Computed values

[r2SCAN meta-GGA] cubic TaCoNiAl in F4̄3m: shear modulus μ = 91.4 GPa, Young's modulus E = 238 GPa
[r2SCAN meta-GGA] NaTaNb2N4 in Pmma: shear modulus μ = 190 GPa, Young's modulus E = 462 GPa
[r2SCAN+rVV10] tetragonal AgNi₂N₄F₅ in I4/mmm: shear modulus μ = 13 GPa, Young's modulus E = 32 GPa
[r2SCAN meta-GGA] rhombohedral Ni₉Pt₇ in R3̄m: shear modulus μ = 103 GPa, Young's modulus E = 267 GPa
[r2SCAN+U] monoclinic Cr₂O(PO₄) in C2/c: shear modulus μ = 80 GPa, Young's modulus E = 207 GPa
[r2SCAN meta-GGA] hexagonal Co₄SbTe₃ in P6₃/mmc: shear modulus μ = 47 GPa, Young's modulus E = 119 GPa
[DFT (PBEsol)] hexagonal FeCo₃Ni₃B₃ in P6₃mc: shear modulus μ = 95 GPa, Young's modulus E = 254 GPa
[r2SCAN meta-GGA] orthorhombic dicobalt silicide: shear modulus μ = 118 GPa, Young's modulus E = 303 GPa [measured: Young's modulus = 150 GPa]
[r2SCAN meta-GGA] orthorhombic Mg₃B₆C₈ in C222₁: shear modulus μ = 113 GPa, Young's modulus E = 273 GPa
[r2SCAN meta-GGA] triclinic Li₅Ca₃GeN₅ in P1: shear modulus μ = 36 GPa, Young's modulus E = 93 GPa
[r2SCAN meta-GGA] rhombohedral Y₆RhO₁₂ in R3̄: shear modulus μ = 68 GPa, Young's modulus E = 177 GPa
[r2SCAN meta-GGA] monoclinic Mn₂TiTe₄ in C2/m: shear modulus μ = 25 GPa, Young's modulus E = 64 GPa